Computed values

- Al6As5Sb (C222), Va_As (q = 0) center (site 2 of 3), cell size N_atoms = 24: DD-PBE0 (remark: doubtful) net spin magnetic moment per cell 0.500 Bohr magnetons, maximum atom-resolved spin moment 0.055 Bohr magnetons
- Al4GaIn2P7 (Cm), Va_In (q = 0) center (site 1 of 2), cell size N_atoms = 28: TASK (remark: doubtful: the moment doesn't fit the electron count, so bands are partly filled on this k-mesh) net spin magnetic moment per cell 2.185 Bohr magnetons, maximum atom-resolved spin moment 0.345 Bohr magnetons
- α-PbO2-type O2Sn, Mn_Sn center, x_Mn = 25%: LDA+U net spin magnetic moment per cell 3 Bohr magnetons, maximum atom-resolved spin moment 2.959 Bohr magnetons
- BaBiLaNiO6 (Cm), P_Bi center, 1 out of 4: r2SCAN net spin magnetic moment per cell 8 Bohr magnetons, maximum atom-resolved spin moment 1.653 Bohr magnetons
- Sc2PbZrO6 (Pmn21), F substituting for O (site 1 of 4), 1 in 24: r²SCAN+rVV10 net spin magnetic moment per cell 1 Bohr magnetons, maximum atom-resolved spin moment 0.198 Bohr magnetons
- AgF4K (I4/mcm), O_F center, x_O = 3.12%: LDA net spin magnetic moment per cell 1 Bohr magnetons, maximum atom-resolved spin moment 0.927 Bohr magnetons
- wolframite-type MoNiO4, Ir_Ni center, 1 out of 4: PBEsol (remark: not the ground state) net spin magnetic moment per cell 5 Bohr magnetons, maximum atom-resolved spin moment 1.345 Bohr magnetons
- Br6CaNa2Sn (R3), Hg_Na center (site 2 of 2), 1 out of 6: r2SCAN net spin magnetic moment per cell 1.001 Bohr magnetons
- Ag2Cl6Hf, Va_Hf (q = 0) center in a sheet, cell size N_atoms = 36: r2SCAN net spin magnetic moment per cell 4 Bohr magnetons, maximum atom-resolved spin moment 0.269 Bohr magnetons
- BaSrSe2O6 (R-3), Sb substituting for Se, 1 in 8: PBEsol net spin magnetic moment per cell 1 Bohr magnetons
- NbO5V (P4/nmm), neutral interstitial vanadium, cell size N_atoms = 28: PBEsol (remark: doubtful: the moment doesn't fit the electron count, so bands are partly filled on this k-mesh) net spin magnetic moment per cell 2.414 Bohr magnetons, maximum atom-resolved spin moment 1.127 Bohr magnetons
- GaAlN2 (Cm), neutral N vacancy (site 2 of 6), 36-atom cell: r2SCAN net spin magnetic moment per cell 0.999 Bohr magnetons, maximum atom-resolved spin moment 0.172 Bohr magnetons
- IrO6Sr4 (R-3c), Pb_Ir center, 1 out of 4: LDA net spin magnetic moment per cell 3 Bohr magnetons, maximum atom-resolved spin moment 0.663 Bohr magnetons
- Al2MnTi (P4/mmm), Va_Ti (q = 0) center, cell size N_atoms = 32: HSE06 (remark: doubtful) net spin magnetic moment per cell 34.15 Bohr magnetons
- FeLa2LiO6 (R-3), Va_La (q = 0) center, cell size N_atoms = 40: r²SCAN+rVV10 (remark: not the ground state) net spin magnetic moment per cell 15 Bohr magnetons, maximum atom-resolved spin moment 2.389 Bohr magnetons
- FO3ScSr2 (P4/nmm), Va_Sr (q = 0) center (5-fold site), cell size N_atoms = 28: N12 net spin magnetic moment per cell 1.994 Bohr magnetons, maximum atom-resolved spin moment 0.259 Bohr magnetons
- Cd5STe5Zn (P3m1), Va_Cd (q = 0) center (site 3 of 5), cell size N_atoms = 36: GAM (remark: doubtful) net spin magnetic moment per cell 0.359 Bohr magnetons, maximum atom-resolved spin moment 0.050 Bohr magnetons
- thortveitite-type Ge2O7Sc2, vanadium-on-Ge substitution, x_V = 25%: AM05 net spin magnetic moment per cell 1 Bohr magnetons, maximum atom-resolved spin moment 0.886 Bohr magnetons
- AuCr4GaS8 (F-43m), Co_Au center, 1 out of 4: HSEsol (remark: not the ground state) net spin magnetic moment per cell 50.25 Bohr magnetons, maximum atom-resolved spin moment 2.908 Bohr magnetons
- AlBaHSn (P3m1), Va_Ba (q = 0) center, cell size N_atoms = 36: LDA (remark: doubtful: the moment doesn't fit the electron count, so bands are partly filled on this k-mesh) net spin magnetic moment per cell 1.203 Bohr magnetons, maximum atom-resolved spin moment 0.097 Bohr magnetons
- Cs2H2S4Th (P-1), Br_S center (next to 2 Th), 1 out of 16: PBEsol (remark: doubtful) net spin magnetic moment per cell 0.167 Bohr magnetons, maximum atom-resolved spin moment 0.025 Bohr magnetons
- CuO6PtSr3 (C2/c), Sb_Pt center, 1 out of 4: r2SCAN (remark: not the ground state) net spin magnetic moment per cell 3 Bohr magnetons, maximum atom-resolved spin moment 0.578 Bohr magnetons
- Cl17PW6 (Imm2), Va_W (q = 0) center (8-fold site), cell size N_atoms = 24: r²SCAN+D3(BJ) net spin magnetic moment per cell 0.000 Bohr magnetons
- Ba2O6SnTi (Fm-3m), P_O center, x_P = 4.17%: r2SCAN net spin magnetic moment per cell 1 Bohr magnetons, maximum atom-resolved spin moment 0.350 Bohr magnetons